Calculated properties

the reaction Ni(Me-amd)2* → Ni(Me-amd)* + Me-amd* on Ni/Si-terminated NiSi(111) precovered with 7.8 Ni per nm² (1.54 nm² cell, Me-amd: N,N'-dimethylacetamidinate) was studied in rev-vdW-DF2 (remark: the saddle has no imaginary mode on a rigid slab), where its Ni–N distance in the transition state, breaking bond equals 2.18 Å, its net adsorbate charge at the transition state from Bader analysis equals -1.01 e and its change in forward activation energy on including zero-point energy equals -0.01 eV.
the reaction Ni(tmeda)* → Ni* + tmeda* on Si-terminated NiSi2(111) precovered with 5.2 Cl per nm² (1.15 nm² cell, tmeda: tetramethylethylenediamine) was studied in rev-vdW-DF2, where its Ni–N distance in the transition state, breaking bond equals 3.29 Å, its magnitude of the imaginary vibrational wavenumber at the saddle point, slab kept rigid equals 39 cm⁻¹, its net adsorbate charge at the transition state from Bader analysis equals 0.00 e and its change in forward activation energy on including zero-point energy equals -0.08 eV.
Within rev-vdW-DF2, the reaction Ni(Me-amd)2* → Ni(Me-amd)* + Me-amd* on Al/Ni-terminated NiAl(110) precovered with 1.8 CH3CH(CH2)CH3 per nm² (1.64 nm² cell, Me-amd: N,N'-dimethylacetamidinate) is found to have a Ni–N distance in the transition state, breaking bond of 2.89 Å, a magnitude of the imaginary vibrational wavenumber at the saddle point, slab kept rigid of 92 cm⁻¹, a net adsorbate charge at the transition state from Bader analysis of -1.62 e and a change in forward activation energy on including zero-point energy of -0.05 eV.